Relaxed structures from a DFT study of Te on P's site at the In core of the 30° Shockley partial in InP (F-43m)

They can include metastable forms and reference structures, such as a clean host or a free molecule. Learned potentials proposed many of the starting structures, and made any amorphous part.

The defect in the dipole's cell (In288P287Te), relaxed in r2SCAN:
576
Lattice="22.3452 -20.4671 0.9988 21.172 20.4671 -0.9253 0 0 16.707" pbc="T T T"
P 13.016 9.772 -0.39
In 27.546 7.224 -0.256
P 27.513 9.778 -0.256
In 15.444 10.62 -0.267
In 29.908 10.644 -0.34
P 17.897 6.386 -0.226
P 25.141 6.376 -0.197
In 20.314 7.226 -0.192
P 20.287 9.781 -0.204
In 22.7 10.628 -0.2
P 15.476 13.184 -0.235
P 22.703 13.184 -0.157
In 17.904 14.034 -0.162
In 25.109 14.037 -0.195
In 25.212 3.823 -0.137
P 25.136 16.591 -0.108
In 15.858 0.439 0.033
In 22.931 0.416 0.019
P 18 16.591 -0.044
In 20.418 17.471 -0.04
P 13.521 -0.483 0.14
In 27.963 -2.975 0.244
In 13.548 -3.037 0.294
P 30.525 -7.234 0.396
P 32.986 -3.743 0.395
In 11.177 -6.568 0.486
In 32.937 -6.331 0.499
P 11.227 -4.053 0.497
P 8.739 -7.283 0.623
In 6.352 -3.006 0.743
In 35.43 -2.9 0.88
P 6.398 -0.443 0.877
In 4.066 0.47 0.999
P 42.976 -0.438 1.108
In 40.586 0.43 1.18
P 4.409 3.005 1.248
P 35.627 -0.374 1.281
In 6.862 3.831 1.307
P 6.923 6.389 1.421
In 35.928 3.897 1.526
P 9.977 -0.64 1.638
P 35.969 6.444 1.561
In 9.362 7.201 1.618
P 11.894 2.918 1.719
P 33.523 3.134 1.689
In 31.146 7.289 1.702
P 31.131 9.833 1.731
In 11.796 10.666 1.668
In 14.304 3.817 1.846
P 14.249 6.375 1.768
P 28.759 6.398 1.828
P 16.66 9.782 1.831
In 26.312 10.63 1.839
In 28.817 3.842 1.892
P 21.525 6.377 1.903
In 16.672 7.222 1.854
In 23.935 7.225 1.892
P 23.906 9.78 1.884
In 19.08 10.628 1.886
P 19.099 13.186 1.93
P 26.308 13.184 1.878
In 21.514 14.043 1.942
P 31.265 -0.448 1.971
P 19.183 2.974 1.952
P 26.423 2.975 1.954
In 21.593 3.822 1.965
P 21.582 16.6 2.044
In 23.991 17.47 2.009
P 24.167 -0.44 2.104
In 12.247 0.408 2.144
In 19.341 0.426 2.13
In 26.562 0.423 2.067
P 16.944 -0.431 2.182
P 19.536 -17.478 2.303
In 21.943 -16.616 2.254
P 22.008 -14.059 2.337
In 24.424 -13.211 2.342
In 21.989 -6.393 2.338
P 21.917 -3.839 2.26
P 29.226 -3.836 2.349
In 17.097 -2.983 2.296
In 24.325 -2.99 2.268
In 33.508 0.671 2.332
In 17.202 -13.189 2.4
P 24.444 -10.651 2.372
P 17.201 -10.637 2.428
In 19.609 -9.793 2.376
In 26.864 -9.809 2.417
P 19.58 -7.239 2.357
P 26.852 -7.248 2.383
In 14.751 -6.406 2.448
P 14.706 -3.851 2.408
In 31.643 -2.944 2.408
In 29.27 -6.394 2.463
In 9.966 -3.103 2.481
P 31.729 -10.687 2.562
In 12.375 -9.818 2.568
P 12.357 -7.269 2.611
P 34.168 -7.22 2.603
In 7.536 -6.436 2.719
In 36.603 -6.399 2.835
P 7.564 -3.886 2.78
In 7.83 0.429 2.807
P 36.668 -3.838 2.936
In 39.118 -3.003 3.031
P 2.983 -0.438 3.107
P 39.375 -0.454 3.243
In 0.597 0.438 3.169
In 36.986 0.383 3.358
P 8.137 2.929 3.378
P 37.101 2.965 3.575
In 10.595 3.721 3.748
P 10.587 6.307 3.727
In 34.773 7.274 3.666
In 32.377 3.994 3.804
P 32.344 6.519 3.795
In 13.003 7.208 3.835
P 13.01 9.785 3.773
In 29.927 10.659 3.832
In 27.551 7.248 3.915
P 27.523 9.801 3.919
In 15.435 10.636 3.906
P 15.459 13.202 3.935
P 15.529 2.965 3.97
P 30.032 2.977 3.959
In 17.953 3.814 4.026
In 25.21 3.828 4.033
P 17.891 6.372 3.953
P 25.15 6.383 3.977
In 20.309 7.219 3.987
P 20.292 9.777 3.973
In 22.705 10.632 3.977
P 22.721 13.19 4.018
In 17.887 14.041 4.016
In 25.13 14.051 3.982
In 30.113 0.4 4.094
P 22.811 2.973 4.06
P 17.951 16.599 4.124
P 25.202 16.612 4.066
In 20.374 17.466 4.134
P 20.575 -0.438 4.204
P 27.726 -0.446 4.188
In 15.659 0.42 4.234
In 22.964 0.423 4.182
P 23.135 -17.472 4.34
In 25.556 -16.611 4.344
In 20.705 -2.989 4.34
In 18.322 -16.624 4.399
P 25.63 -14.054 4.435
In 20.798 -13.208 4.43
P 23.203 -7.244 4.433
In 18.374 -6.396 4.448
P 18.309 -3.843 4.377
P 25.553 -3.846 4.37
In 27.968 -2.988 4.407
P 13.221 -0.439 4.369
P 18.39 -14.063 4.475
In 28.056 -13.211 4.501
P 20.811 -10.649 4.463
P 28.091 -10.647 4.515
In 16.001 -9.799 4.527
In 23.225 -9.802 4.456
P 15.973 -7.249 4.519
In 25.619 -6.402 4.458
P 33.002 -3.731 4.525
In 13.476 -2.988 4.475
P 13.601 -10.652 4.624
In 30.518 -9.799 4.628
P 30.533 -7.222 4.564
In 11.115 -6.358 4.673
In 32.952 -6.317 4.659
P 11.06 -3.769 4.691
P 8.734 -7.257 4.799
In 6.444 -2.999 4.911
In 35.466 -2.963 5.033
P 6.745 -0.44 5.001
In 4.303 0.429 5.14
In 33.593 0.661 5.128
P 42.887 -0.441 5.296
In 40.5 0.431 5.376
P 4.449 2.984 5.414
P 35.838 -0.464 5.487
In 6.888 3.815 5.463
P 6.935 6.379 5.583
In 35.953 3.902 5.678
P 35.977 6.448 5.742
In 9.367 7.201 5.784
In 11.796 10.669 5.837
P 11.843 2.882 5.925
P 33.565 3.109 5.861
P 14.236 6.352 5.941
In 31.139 7.301 5.902
P 31.128 9.842 5.914
In 14.275 3.787 6.032
In 28.803 3.851 6.016
P 28.753 6.404 5.996
In 16.66 7.213 6.027
P 16.655 9.776 5.998
In 26.311 10.623 6.019
P 19.19 2.974 6.127
P 26.412 2.977 6.124
In 21.6 3.821 6.142
P 21.528 6.375 6.08
In 23.938 7.222 6.067
P 23.905 9.777 6.062
In 19.077 10.623 6.057
P 19.102 13.182 6.094
P 26.302 13.176 6.063
In 21.517 14.043 6.11
P 31.461 -0.371 6.168
P 21.588 16.601 6.194
In 23.997 17.479 6.16
P 16.966 -0.44 6.28
P 24.137 -0.443 6.293
In 19.358 0.424 6.266
In 26.521 0.425 6.255
In 21.926 -16.614 6.432
P 21.907 -3.842 6.441
In 24.31 -2.993 6.433
P 19.515 -17.478 6.478
P 22.001 -14.056 6.514
In 24.415 -13.201 6.519
P 24.444 -10.642 6.547
P 19.577 -7.239 6.542
In 21.987 -6.396 6.518
P 14.707 -3.859 6.535
P 29.248 -3.812 6.516
In 17.097 -2.99 6.454
In 31.668 -2.898 6.514
In 17.208 -13.187 6.575
P 17.202 -10.635 6.612
In 19.609 -9.794 6.556
In 26.866 -9.8 6.594
P 26.861 -7.238 6.557
In 14.757 -6.412 6.606
In 29.28 -6.377 6.624
In 12.101 0.397 6.564
P 31.731 -10.687 6.732
In 12.374 -9.821 6.703
P 12.359 -7.275 6.7
P 34.164 -7.218 6.777
In 7.53 -6.451 6.909
In 9.93 -3.101 6.92
In 36.598 -6.402 7.023
P 7.533 -3.906 7.003
P 36.648 -3.842 7.144
In 39.093 -2.989 7.214
P 3.012 -0.426 7.191
In 7.686 0.446 7.233
In 0.619 0.439 7.279
P 39.315 -0.438 7.467
In 36.928 0.464 7.598
P 8.092 2.965 7.58
P 9.934 -0.631 7.747
P 37.101 3.015 7.761
In 34.76 7.288 7.839
In 10.564 3.738 7.941
P 10.577 6.319 7.905
P 13.018 9.774 7.934
In 32.365 3.908 7.951
P 32.353 6.459 7.962
In 13.001 7.2 8.005
In 29.909 10.643 8.015
P 15.557 2.972 8.142
P 29.988 3.033 8.116
P 17.897 6.386 8.126
In 27.547 7.223 8.098
P 20.288 9.781 8.15
P 27.514 9.777 8.1
In 15.442 10.626 8.079
P 15.473 13.192 8.108
In 30.142 0.497 8.165
P 22.81 2.968 8.242
In 17.968 3.833 8.197
In 25.213 3.823 8.214
P 25.142 6.376 8.158
In 20.315 7.226 8.162
In 22.701 10.628 8.153
P 22.704 13.184 8.195
In 17.902 14.037 8.184
In 25.109 14.037 8.159
P 25.136 16.591 8.244
P 27.767 -0.427 8.327
P 17.993 16.596 8.267
In 20.414 17.472 8.297
P 20.53 -0.434 8.39
In 15.858 0.439 8.387
In 22.931 0.416 8.371
P 23.141 -17.473 8.502
In 25.564 -16.615 8.5
P 25.534 -3.845 8.534
In 20.694 -2.985 8.521
In 27.93 -2.975 8.539
P 13.522 -0.483 8.494
In 18.334 -16.614 8.583
P 25.632 -14.058 8.599
In 20.8 -13.205 8.61
P 20.816 -10.648 8.64
In 23.227 -9.802 8.634
P 23.208 -7.244 8.61
In 18.36 -6.391 8.628
In 25.623 -6.402 8.631
P 18.29 -3.835 8.558
In 13.549 -3.037 8.648
P 18.393 -14.056 8.654
In 28.061 -13.227 8.666
P 28.09 -10.659 8.688
In 15.985 -9.794 8.705
P 15.954 -7.238 8.7
P 30.524 -7.235 8.731
P 32.987 -3.74 8.659
P 13.574 -10.625 8.8
In 30.517 -9.815 8.801
In 11.178 -6.568 8.841
In 32.934 -6.328 8.827
P 11.228 -4.053 8.852
P 8.739 -7.284 8.977
In 6.353 -3.006 9.096
In 35.424 -2.902 9.211
P 6.398 -0.444 9.229
In 4.066 0.469 9.35
P 42.973 -0.438 9.456
In 40.583 0.431 9.521
P 35.632 -0.379 9.638
P 4.408 3.003 9.601
In 6.862 3.828 9.66
P 6.922 6.386 9.773
In 35.927 3.9 9.866
P 35.969 6.446 9.911
P 9.977 -0.64 9.992
P 33.523 3.132 10.044
In 9.362 7.195 9.969
In 11.808 10.633 10.002
P 11.893 2.919 10.072
P 14.247 6.377 10.116
In 31.146 7.288 10.057
P 31.131 9.832 10.086
In 14.304 3.819 10.197
In 28.82 3.834 10.241
P 28.761 6.392 10.182
In 16.671 7.223 10.204
In 23.935 7.224 10.247
P 16.658 9.783 10.179
P 23.905 9.78 10.239
In 19.079 10.63 10.237
In 26.312 10.629 10.194
P 26.307 13.183 10.232
P 31.233 -0.363 10.3
P 19.184 2.975 10.306
P 26.424 2.975 10.307
In 21.594 3.822 10.32
P 21.525 6.377 10.257
P 19.099 13.189 10.277
In 21.514 14.044 10.293
In 31.45 -2.862 10.444
In 26.562 0.424 10.411
P 21.576 16.602 10.388
In 23.987 17.469 10.359
P 16.946 -0.43 10.537
P 24.168 -0.44 10.457
In 12.247 0.408 10.498
In 19.343 0.426 10.485
In 21.942 -16.617 10.604
P 21.919 -3.839 10.614
In 24.327 -2.99 10.619
P 19.534 -17.478 10.651
P 22.006 -14.06 10.689
In 24.421 -13.214 10.694
P 24.44 -10.654 10.724
In 19.609 -9.794 10.729
P 26.846 -7.254 10.735
P 19.581 -7.239 10.711
In 21.99 -6.394 10.691
P 29.137 -3.855 10.674
In 17.099 -2.982 10.652
In 33.519 0.665 10.674
In 17.202 -13.189 10.751
P 17.201 -10.637 10.78
In 26.859 -9.816 10.766
In 14.752 -6.406 10.802
In 29.267 -6.417 10.79
P 14.708 -3.85 10.762
In 9.966 -3.103 10.835
P 31.729 -10.692 10.912
In 12.375 -9.818 10.922
P 34.187 -7.25 10.923
P 12.357 -7.27 10.965
In 7.535 -6.436 11.073
P 7.563 -3.886 11.134
In 36.619 -6.41 11.192
In 7.829 0.427 11.161
P 36.71 -3.841 11.258
In 39.163 -3.004 11.358
P 2.981 -0.439 11.458
In 0.595 0.437 11.518
P 39.387 -0.454 11.593
In 37.012 0.413 11.688
P 8.136 2.927 11.732
P 37.106 2.984 11.919
In 34.775 7.272 12.02
In 10.594 3.718 12.101
P 10.586 6.305 12.081
P 13.01 9.778 12.126
In 32.383 3.992 12.162
P 32.345 6.516 12.15
In 13.004 7.2 12.188
In 29.926 10.659 12.186
P 15.527 2.967 12.323
P 30.035 2.98 12.318
P 17.889 6.373 12.305
P 25.151 6.381 12.332
In 20.308 7.22 12.34
In 27.553 7.242 12.27
P 20.289 9.779 12.326
P 27.524 9.796 12.274
In 15.437 10.623 12.259
In 22.703 10.633 12.33
P 15.472 13.192 12.287
In 25.128 14.052 12.335
P 22.813 2.971 12.415
In 17.952 3.815 12.379
In 25.212 3.826 12.388
P 22.719 13.192 12.371
In 17.899 14.043 12.37
P 25.197 16.613 12.419
P 27.718 -0.439 12.544
In 22.969 0.421 12.538
In 30.098 0.407 12.468
P 17.959 16.602 12.476
In 20.383 17.466 12.486
P 20.579 -0.438 12.558
In 15.658 0.422 12.588
P 23.132 -17.474 12.692
In 18.33 -16.616 12.749
In 25.553 -16.617 12.696
P 18.314 -3.843 12.732
P 25.552 -3.847 12.727
In 20.712 -2.989 12.697
P 13.221 -0.438 12.722
P 18.392 -14.057 12.827
P 25.624 -14.06 12.788
In 20.8 -13.205 12.784
P 20.812 -10.647 12.816
In 23.225 -9.801 12.81
P 23.204 -7.243 12.787
In 18.376 -6.396 12.802
In 25.621 -6.403 12.814
Te 33.016 -3.704 12.829
In 13.476 -2.988 12.829
In 27.958 -2.973 12.772
In 28.049 -13.226 12.854
P 28.074 -10.663 12.869
In 16.001 -9.799 12.881
P 30.491 -7.259 12.92
P 15.974 -7.249 12.873
P 13.602 -10.654 12.977
In 30.5 -9.84 12.982
In 32.952 -6.588 13.027
In 11.114 -6.359 13.026
P 11.059 -3.769 13.045
P 8.733 -7.257 13.152
In 6.439 -2.999 13.264
In 35.783 -2.89 13.429
P 6.742 -0.441 13.354
In 4.3 0.427 13.493
In 33.592 0.645 13.475
P 42.893 -0.442 13.649
In 40.509 0.435 13.73
P 35.882 -0.401 13.843
P 4.447 2.982 13.768
In 6.886 3.811 13.818
P 6.933 6.374 13.938
In 35.957 3.898 14.033
P 35.978 6.445 14.096
In 9.366 7.192 14.141
P 33.57 3.095 14.215
In 11.805 10.626 14.212
P 11.842 2.882 14.279
P 14.233 6.354 14.299
In 31.139 7.301 14.255
P 31.128 9.842 14.267
In 14.274 3.788 14.387
In 28.806 3.844 14.382
P 21.527 6.376 14.432
P 28.755 6.399 14.353
In 16.659 7.21 14.381
In 23.937 7.222 14.419
P 16.654 9.774 14.355
P 23.904 9.777 14.414
In 19.076 10.623 14.412
In 26.31 10.623 14.371
P 26.3 13.176 14.415
P 19.19 2.974 14.479
P 26.414 2.976 14.482
In 21.599 3.821 14.495
P 19.102 13.183 14.452
In 21.517 14.044 14.465
In 23.994 17.479 14.516
P 16.966 -0.439 14.633
P 31.456 -0.345 14.551
In 19.358 0.425 14.619
In 26.525 0.425 14.626
P 21.585 16.602 14.554
P 24.141 -0.445 14.651
P 19.516 -17.475 14.831
In 21.927 -16.613 14.785
P 21.917 -3.841 14.799
In 17.098 -2.99 14.807
In 24.324 -2.993 14.801
P 22.001 -14.056 14.867
In 17.209 -13.187 14.93
In 24.415 -13.201 14.874
P 24.442 -10.643 14.902
In 19.61 -9.793 14.911
P 19.579 -7.238 14.896
P 26.86 -7.239 14.914
In 21.989 -6.395 14.873
P 14.708 -3.859 14.888
P 29.222 -3.823 14.887
In 12.101 0.397 14.918
P 17.203 -10.635 14.966
In 26.864 -9.803 14.952
In 14.757 -6.413 14.959
In 29.281 -6.391 15.005
P 31.728 -10.696 15.091
In 12.375 -9.823 15.057
P 12.359 -7.276 15.053
In 31.572 -2.824 15.111
P 34.182 -7.259 15.173
In 7.529 -6.451 15.262
In 9.928 -3.101 15.273
In 36.622 -6.426 15.376
P 7.53 -3.905 15.355
P 3.012 -0.426 15.547
P 36.716 -3.867 15.562
In 39.153 -2.992 15.599
In 0.619 0.439 15.636
In 7.684 0.445 15.587
P 39.333 -0.438 15.825
P 8.092 2.964 15.935
In 36.957 0.483 15.983
P 9.933 -0.631 16.1
P 37.11 3.03 16.122
In 34.762 7.285 16.195
In 10.563 3.737 16.297
In 32.368 3.907 16.305
P 10.576 6.318 16.262
P 32.354 6.459 16.313
In 13.001 7.198 16.37
P 15.557 2.972 16.496
P 29.994 3.027 16.485
In 30.153 0.491 16.583
P 22.809 2.968 16.595
In 17.968 3.833 16.551
P 20.53 -0.434 16.743
P 27.775 -0.43 16.694
P 23.14 -17.473 16.857
In 18.343 -16.607 16.941
In 25.563 -16.615 16.854
P 18.29 -3.835 16.911
P 25.556 -3.84 16.904
In 20.694 -2.985 16.874
P 18.397 -14.051 17.009
P 25.632 -14.057 16.954
In 20.804 -13.202 16.965
In 28.061 -13.226 17.021
P 28.09 -10.658 17.044
P 20.818 -10.645 16.994
In 23.23 -9.799 16.99
P 23.211 -7.242 16.964
In 18.36 -6.391 16.981
In 25.626 -6.397 16.991
In 15.985 -9.794 17.059
P 15.954 -7.239 17.054
P 13.574 -10.627 17.154
In 30.516 -9.814 17.161
